* Ti₇TaSiC₃ in Cm: GGA-PBE minimum first-shell distance around Ta 2.132 Å, longest Ta–X distance (X = first-shell neighbor) 2.132 Å
* tantalum arsenide TaAs₂ in C2/m: GGA-PBEsol minimum first-shell distance around Ta 2.652 Å, longest Ta–X distance (X = first-shell neighbor) 3.373 Å